DFT results

* Cl4Na6O [R-3c]: r2SCAN formation energy -1.85 eV per atom
* FrCuCm2S4 [Cmcm]: r2SCAN+rVV10 electrons per atom (filled shells, Cu 3d) 9.7, band centre from the valence band top (filled shells, Cu 3d) -1.77 eV, electrons per atom (filled shells, Cm 6d) 1.9, electrons per atom (filled shells, Cm 5f) 7.1, band centre from the valence band top (filled shells, Cm 5f) -2.98 eV, electrons per atom (filled shells, S 3p) 4.8
* Pd5Ti3 [Cmmm]: r2SCAN formation energy -0.58 eV per atom
* Cu2GaSc2 [P4/mbm]: r2SCAN states at the Fermi level 0.70 per eV per atom
* Na2O [Fm-3m]: r2SCAN electron density of states mass 0.37 m_e, effective density of conduction states at 300 K 5.6e+18 per cm³, hole mass 6.8 m_e, hole density of states mass 38 m_e, effective density of valence states at 300 K 6e+21 per cm³, distance to the next valence band 0.00 eV
* Ge2Pt6Si [P-62m]: r2SCAN states at the Fermi level per eV per atom of its element (Pt 5d) 0.15, states at the Fermi level per eV per atom of its element (Ge 4s) 0.055, states at the Fermi level per eV per atom of its element (Ge 4p) 0.20, states at the Fermi level per eV per atom of its element (Si 3p) 0.20
* C15H11ClO [P-1]: r2SCAN+rVV10 gap slope with pressure -161 meV/GPa, computed gap slope with log volume 1.93 eV, computed least direct gap slope with log volume 1.92 eV, hydrostatic bulk modulus 12.0 GPa
* Mg2SnSiN4 [I-42m]: r2SCAN elastic constant (C11) 228 GPa, elastic constant (C12) 153 GPa, elastic constant (C13) 118 GPa, elastic constant (C33) 244 GPa, elastic constant (C44) 118 GPa, elastic constant (C66) 146 GPa
* Sc2Se [Pnma]: r2SCAN volume 20.5 Å³ per atom
* SSb4Y5 [Immm]: r2SCAN+rVV10 unscreened plasma energy of free electrons 3.08 eV, least unscreened plasma energy over polarisations 2.64 eV, lowest plasmon 0.87 eV, width of clear window above plasmon 0.00 eV, sunlight absorbed by an opaque piece 62 %, daylight through a 10 nm film 37 %
* In3Pm2Se6Tb [C2/m]: r2SCAN+rVV10 shifted to the HSE06 gap refractive index at 589 nm (along a) 3.29, refractive index at 589 nm (along b) 3.29, refractive index at 589 nm (perpendicular to the ab plane) 3.66
* As7In8Sb [F-43m]: HSE06 computed band gap 0.23 eV
* VOF [C2]: r2SCAN+U effective density of valence states at 300 K 4.6e+20 per cm³, distance to the next valence band of its spin 0.10 eV, distance to the valence top of the other spin 2.32 eV
* NiAl6Si2 [P-62m]: r2SCAN field gradient Vzz (Ni) 0.38 ×10²¹ V/m², field gradient's asymmetry (Ni) 0.00, quadrupole coupling size (Ni) 1.51 MHz, highest NQR line (Ni) 0.753 MHz, field gradient Vzz (Si) 0.99 ×10²¹ V/m², field gradient's asymmetry (Si) 0.00
* PbSe2 [Pa-3]: r2SCAN+rVV10 bulk over shear modulus 5.64, longitudinal sound speed 2.86 km/s, transverse sound speed 1.08 km/s, mean sound speed 1.23 km/s, Debye temperature 116 K, minimum lattice thermal conductivity 0.28 W/(m K)
* Mg5I2O12 [P1]: r2SCAN electron density of states mass 0.57 m_e, effective density of conduction states at 300 K 1.1e+19 per cm³, distance to the next conduction band 0.82 eV, hole mass 25 m_e, hole density of states mass 23 m_e, effective density of valence states at 300 K 2.7e+21 per cm³